{"formula": "CH3CH2CH2CH2(ads) → CH3CH2CH2CH(ads) + H(ads) on the Rh(100) surface", "xc": "harmonic transition-state theory on RPBE//rev-vdW-DF2", "log10 of the forward rate constant in s⁻¹ (200 °C)": 11.2, "log10 of the forward rate constant in s⁻¹ (300 °C)": 11.6, "log10 of the forward rate constant in s⁻¹ (400 °C)": 11.8, "log10 of the backward rate constant in s⁻¹ (300 °C, per site at unit coverages)": 8.8}
{"formula": "breakdown of SiH(CH3)3* into SiH(CH3)2* and CH3* on an Mo(110) surface carrying a preadsorbed I layer of 5.3 atoms per nm²", "case": "1.12 nm² cell", "xc": "harmonic transition-state theory on r2SCAN+rVV10//rev-vdW-DF2", "remark": "the same calculation in rev-vdW-DF2 missed its lab check on clean surfaces' barriers; the barrier may be too high, as the path starts above the reactants' lowest state; the layer rearranges into a higher form than its reference, and a lower one may exist; only an estimate, as no saddle converged; may be too fast, as any rise to the separated fragments isn't counted", "log10 of the forward rate constant in s⁻¹ (200 °C)": -0.6, "log10 of the forward rate constant in s⁻¹ (300 °C)": 1.1, "log10 of the forward rate constant in s⁻¹ (400 °C)": 2.4, "log10 of the reaction probability per collision from the gas (300 °C, if the layer doesn't block it)": -11.8}
{"formula": "α-quartz SiO2(0001) terminated by geminal silanols at 9.7 per nm²", "case": "reaction O-H* + SiH3(NiPr2) → O-SiH3* + HNiPr2 (first ligand exchange), 1.44 nm² cell", "xc": "RPBE//r2SCAN+rVV10", "remark": "r2SCAN+rVV10 missed its lab check on barriers; the saddle covers only part of the step", "activation barrier (from the adsorbed state) [eV]": 0.40, "transition-state energy (relative to the separated reactants) [eV]": 0.79, "reverse barrier (from the adsorbed products) [eV]": 0.45, "overall barrier (largest rise from any state to a later one, desorption included) [eV]": 0.79}
{"formula": "gaseous Cr(CO)5(N2)⁺", "case": "doublet, cation of: pentacarbonyl(dinitrogen)chromium", "xc": "ωB97X-D3(BJ)", "highest Hirshfeld spin population on one carbonyl ligand": 0.05, "Hirshfeld spin population on the dinitrogen ligand": 0.03}